DFT results

Crystal & Space group & System & Functional & Remark & Result \\
\hline
wurtzite AlN with Zn on 8.33% of the cation sites and Ti on 8.33% of the cation sites & - & stress-free, one quasi-random Al40Zn4Ti4N48 cell & r²SCAN & - & longitudinal sound speed along c at open circuit 10.02 km/s \\
amorphous In-Ga-Zn-O (In:Ga:Zn = 1:2:1) & - & Zn atom (bonded to 4 O; 3.83 Å from the defect) at an O vacancy holding one H (charge -1; as H on metal; the missing O was bonded to 3 Ga; nearest metals In at 1.6 Å, Zn at 1.7 Å, In at 2.6 Å, Ga at 2.7 Å and Zn at 3.9 Å) & LAK on r²SCAN geometries & such values missed their lab check; a learned potential made the glass; metals trap two of the electrons, and in HSE06 such forms are almost never as stable as charge +1 & quadrupole coupling C_Q of ⁶⁷Zn -27.4 MHz \\
polar Pca2₁ phase of Hf0.5Zr0.5O2 with 6.25 cat.% In and 6.25 cat.% Ta & - & stress-free, one quasi-random Hf14Zr14In2Ta2O64 cell & HSE & not checked against measurements & calculated band gap (counting any defect levels) 5.4 eV \\
bixbyite In2O3 & Ia-3 & Ge on In's site next to N on O's site, charge +1, spin 1/2, on the In site with 6 O at a mean 2.18 Å, about C1 symmetry, nucleus: In with 5 O at 2.14 to 2.22 Å and 1 N at 2.21 Å, 2.21 Å from the atom with the most spin & DD-PBE0 on HSE06 geometries & this charge is never the stable one & quadrupole coupling eQVzz/h of ¹¹⁵In 132 MHz; net spin on the atom (in its Voronoi cell) -0.005 electrons \\
ligand-exchange pathway from TaF5 + Al(CH3)2Cl to TaClF4 + Al(CH3)2F in the gas phase & - & - & ωB97M-V//ωB97X-D3(BJ) & not checked against measurements & reaction enthalpy at 298 K 9.1 kJ/mol; Gibbs energy of reaction at 100 °C and 1 bar 5.3 kJ/mol; Gibbs energy of reaction at 200 °C and 1 bar 4.3 kJ/mol; Gibbs energy of reaction at 300 °C and 1 bar 3.4 kJ/mol; Gibbs energy of reaction at 400 °C and 1 bar 2.4 kJ/mol \\
polar orthorhombic HfO2 & Pca2_1, No. 29 & hafnium-site boron & HSE & not checked against measurements & lowest stable charge -1 e \\
NiSi(010) (clean surface, Pnma indexing, b = shortest axis) & - & C atom (bonded to H and 2 C, and to Ni of the surface) of intact adsorbed acetylacetone (enol), coverage 0.89 per nm² & PBEsol ΔSCF on r²SCAN+rVV10 geometries & not checked against measurements; the thin slab distorts; the surface is metastable, as it has a lower form & core-level C 1s binding-energy shift (relative to C bonded to H and 2 C in gaseous Hacac, after adding the adsorbate-free surface's work function) -0.72 eV \\
CaF2 & Fm-3m & interstitial Na & DD-RSH-CAM & a lower state may be missing; the carriers may be the host's own; this method missed its lab check on levels & emission width at 300 K (hole capture at charge 0) 0.79 eV \\
InGaZnO4 (amorphous, low density, 4.75 g/cm³) & - & In atom (bonded to 4 O; 3.60 Å from the defect) at an O vacancy (charge 0; the missing O was bonded to 1 In, 1 Ga and 2 Zn; nearest metals Zn at 2.1 Å, Ga at 2.2 Å, In at 2.3 Å, Zn at 2.4 Å and Zn at 3.0 Å) & r²SCAN & such values missed their lab check, which had only other elements; a learned potential made the glass & quadrupole coupling C_Q of ¹¹⁵In -318 MHz; field-gradient asymmetry η 0.50 \\
AlN(10-10) with all Al on-top sites singly occupied by NH2 and all N on-top sites by H & - & band of the scissor of NH2 bonded to Al (3 modes per cell) at the reacting site before the step N-H* + Hf(NEtMe)4 → N-Hf(NEtMe)3* + HNEtMe, 0.9 nm² cell & r²SCAN+rVV10 & not checked against measurements & infrared intensity (per cell, field normal to the surface) 56 km/mol \\
diamond (C) & - & substitutional copper impurity, net spin 2 μB at charge -1 and 1 μB at charge -2 & r²SCAN & the carrier changes its orbital on the way; such barriers missed their lab check, and real ones can be far lower & Marcus capture barrier (electron capture at charge -1) 0.81 eV \\
SbCl2 + I channel of gas-phase SbCl2I dissociation & - & - & CCSD(T)//ωB97X-D3(BJ) & not checked against measurements & bond dissociation energy at 0 K 2.10 eV \\
gaseous WOCl4(OH2) & - & name: aquatetrachlorooxotungsten & ωB97X-D3(BJ) & - & zero-point energy 0.934 eV \\
quartz (SiO2) & P3_221, No. 154 & silicon-site hafnium neighboring silicon-site carbon, charge 0, C1 symmetry, local vibrational mode: the 3rd highest of 5, in a phonon gap & r²SCAN & the structure may be metastable in r2SCAN & angle of the motion from the c axis (for the defect's C) 72 degrees \\
gas-phase reaction IrH(CO)4 + HCOOH → Ir(HCOO)(CO)4 + H2 & - & - & ωB97M-V//ωB97X-D3(BJ) & this method missed its lab check on transition metals' reaction enthalpies & reaction enthalpy at 298 K 56.7 kJ/mol; Gibbs energy of reaction at 100 °C and 1 bar 74.3 kJ/mol; Gibbs energy of reaction at 200 °C and 1 bar 78.9 kJ/mol; Gibbs energy of reaction at 300 °C and 1 bar 83.1 kJ/mol; Gibbs energy of reaction at 400 °C and 1 bar 87.0 kJ/mol \\
SiClN(CH3)2* → N(CH3)2* + SiCl* on Si-terminated tetragonal WSi2(112) & - & - & optB88-vdW//rev-vdW-DF2 & the same calculation in rev-vdW-DF2 missed its lab check & activation barrier from the adsorbed reactant 0.16 eV \\
bare TiN(100) & - & reaction PhNMe2 → C8H10N* + H* (by C-H scission, with the H going to the surface's N; PhNMe2 = N,N-dimethylaniline), 1.16 nm² cell & r²SCAN+rVV10 & this method missed its lab check on barriers & activation barrier (from the adsorbed state) 1.46 eV; transition-state energy (relative to the separated reactants) 0.02 eV \\
clean (0001) facet of Ru & - & methoxo(methyl)bis(methylcyclopentadienyl)hafnium adsorbed on a full inhibitor layer of pyridine (bound by pyridine → pyridine*; 2.5 per nm²), less one molecule per cell,, 1.57 nm² cell, gas at 10 Pa & transition-state theory on rev-vdW-DF2//r²SCAN+rVV10 & not checked against measurements; with estimated vibrations & log10 of the equilibrium fractional coverage by the intact molecule, ignoring reactions (250 °C) -4.7 \\
Cr_N defect in a freestanding h-BN monolayer & - & - & HSE & - & most stable charge with Fermi level in mid gap 0.00 e; highest stable charge 1 e; lowest stable charge -1 e \\
an isolated pair of neutral Na and Ag atoms & - & lowest electronic state found, head-on collision, by centre-of-mass energy & scalar-relativistic LDA & not checked against measurements & distance of closest approach (at 1 eV) 1.794 Å; distance of closest approach (at 3 eV) 1.671 Å; distance of closest approach (at 10 eV) 1.460 Å; distance of closest approach (at 30 eV) 1.232 Å; distance of closest approach (at 100 eV) 0.971 Å; distance of closest approach (at 300 eV) 0.725 Å \\
reaction NiCl2(g) → Ni(s) + Cl2(g) & - & - & ωB97M-V with measured sublimation enthalpies & this method missed its lab check & reaction enthalpy at 298 K 0.69 eV \\
bare MgO(100) & - & Si atom (bonded to 3 Cl and Si, and to O of the surface) of intact adsorbed Si2Cl6, coverage 0.71 per nm² & r²SCAN+rVV10 & a bond of the surface opens & shortest bond length Si-Cl 2.13 Å; longest bond length Si-Cl 2.27 Å; bond length Si-Si 2.40 Å; bond length Si-O (to the surface) 1.65 Å; height above the adsorbate-free surface's top heavy atom 2.2 Å \\
gaseous GaMe2(NEtMe)⁺ & - & doublet, cation of: (ethylmethylamido)dimethylgallium & ωB97X-D3(BJ) & - & Hirshfeld charge on the Ga atom 0.61 e; Hirshfeld charge on each methyl ligand -0.05 e; Hirshfeld charge on the ethylmethylamido ligand 0.49 e; Hirshfeld spin population on the Ga atom 0.02; Hirshfeld spin population on each methyl ligand 0.01; Hirshfeld spin population on the ethylmethylamido ligand 0.95 \\
diamond cubic Si & Fd-3m & Te on Si's site, charge +2, no free-carrier scattering, 1e20 defects/cm³ & PBEsol (partly with r²SCAN force constants) + T-matrix and Boltzmann transport & the same calculation in r2SCAN missed its lab check on dopants that give free carriers & lattice thermal conductivity at 200 K 82.8 W/(m K); lattice thermal conductivity at 400 K 46.8 W/(m K); lattice thermal conductivity at 600 K 33.1 W/(m K) \\
polar orthorhombic (Pca21) ZrO2 with Ba on 3.12% of the cation sites and compensating vacancies on 1.56% of the O sites & - & (111) film at -2% biaxial strain, one quasi-random Zr31BaO63 cell, uniform polarization reversal with oxygen crossing the cation planes, through Pbcm & GGA-PBEsol & not checked against measurements & switching barrier 112.4 meV per formula unit; energy of the reversed state relative to the start, with the dopants left in place -5.1 meV per formula unit; spontaneous polarization (half the charge switched along c) 61.1 μC/cm² \\
amorphous In-Ga-Zn-O (In:Ga:Zn = 1:3:6) & - & Ga atom (with a share of the trapped electrons; neighbours O at 1.88, 1.88 and 1.91 Å; nearest metal Ga at 2.53 Å; 1.62 Å from the defect) at an O vacancy (charge 0; the missing O was bonded to 1 In, 2 Ga and 1 Zn; nearest metals Ga at 1.6 Å, Ga at 1.7 Å, Zn at 1.8 Å, In at 2.8 Å and Ga at 3.2 Å) & HSE06 on r²SCAN geometries & such values missed their lab check; a learned potential made the glass & quadrupole coupling C_Q of ⁷¹Ga -9.4 MHz; field-gradient asymmetry η 0.60 \\
Ti & P63/mmc & randomly placed interstitial H atoms, 6.2 per 100 lattice sites & LDA on PBEsol geometries & - & density of states at the Fermi level 1.2 states/(eV atom) \\
amorphous In-Ga-Zn-O (In:Ga:Zn = 2:1:2) & - & In atom (bonded to 6 O; to 5 O without the defect; 2.89 Å from the defect) at an O vacancy (charge +2; the missing O was bonded to 3 In; nearest metals In at 2.2 Å, In at 2.9 Å, In at 3.0 Å, Zn at 3.1 Å and Ga at 3.6 Å) & r²SCAN & such values missed their lab check, which had only other elements; a learned potential made the glass & quadrupole coupling C_Q of ¹¹⁵In -351 MHz; field-gradient asymmetry η 0.75 \\
amorphous In-Ga-Zn-O (In:Ga:Zn = 1:3:2) & - & Zn atom (bonded to 4 O at 1.88 to 2.07 Å), defect-free, quenched sample 5 & HSE06 on r²SCAN geometries & such values missed their lab check; a learned potential made the glass; the sign means little, as η is near 1 & quadrupole coupling C_Q of ⁶⁷Zn -33.3 MHz \\
gaseous Rh(CO)3⁺ & - & singlet, cation of: tricarbonylrhodium & ωB97X-D3(BJ) & - & zero-point energy 0.675 eV; lowest harmonic wavenumber 65 cm-1; highest harmonic wavenumber 2333 cm-1 \\
N2 adsorbed on Si-terminated C54-TiSi2(111) & - & - & optB88-vdW//rev-vdW-DF2 & the same calculation in rev-vdW-DF2 missed its lab check & adsorption energy (negative if bound) -0.35 eV; formation energy (against NH3(g) and H2(g)) 1.20 eV \\
gaseous In(allyl)2 & - & name: bis(allyl)indium & binary-encounter-Bethe (BEB) theory on Hartree-Fock orbitals with an ωB97M-V threshold & not checked against measurements & total electron-impact ionization cross section at 8 eV 0.341 Å²; total electron-impact ionization cross section at 10 eV 1.22 Å²; total electron-impact ionization cross section at 12 eV 2.35 Å²; total electron-impact ionization cross section at 15 eV 4.36 Å²; total electron-impact ionization cross section at 20 eV 8.32 Å²; total electron-impact ionization cross section at 30 eV 14.0 Å² \\